Computed values

tetragonal Ru2Al3 (I4/mmm) / r2SCAN+SOC / density of electronic states g(E) within roughly 0.4 eV on either side of the Fermi level: 0.291 states/eV per atom
triclinic SnGe4Si (P1), In incorporated on the Sn sublattice (next to 2 Ge and 2 Si), 1 out of 4 / hybrid DFT (HSE06) / density of electronic states g(E) within roughly 0.4 eV on either side of the Fermi level: 0.139 states/eV per atom
Ca3Cu4Ga4 (I-43m), Pt substituting for Cu, 1 in 16 / r2SCAN-L (remark: doubtful: it includes the strain energy of another functional's geometry) / energy of substitution: -1.40 eV
triclinic Na4In4AsP3 (P1) / DFT (PBEsol) (remark: doubtful) / ε_∞ (isotropic average): 10.92 / static refractive index n(0) averaged over directions: 3.305
(100)-oriented orthorhombic Ca2MgNi2 surface (Immm), d_slab = 12.4 Å / DFT (r2SCAN) / average nearest-neighbor distance: 2.603 Å / film thickness measured between the outermost atomic centers: 10.57 Å / minimum atomic pair distance r_min: 2.288 Å
hexagonal SrPt3Ga2 (P6/mmm) / SG4 / density of electronic states g(E) within roughly 0.4 eV on either side of the Fermi level: 0.297 states/eV per atom
MgMnRhPt, film, in (110) orientation,, thickness ≈ 9 Å, Cd substituted for the outermost Mg / MGGAC / density of electronic states g(E) within roughly 0.2 eV on either side of the Fermi level: 0.430 states/eV per atom / spin polarization near E_F: -14.84 % / max. atomic spin moment m_s: 4.187 μ_B
monoclinic Zr4N3 (C2/m), neutral H at an interstitial site, simulation box of 42 atoms / r2SCAN+SOC / density of electronic states g(E) within roughly 0.4 eV on either side of the Fermi level: 0.359 states/eV per atom